First-principles data

Within DFT (PBEsol), Li12Au4SO11 (Amm2) is found to have a calculated bandgap energy of 1.48 eV.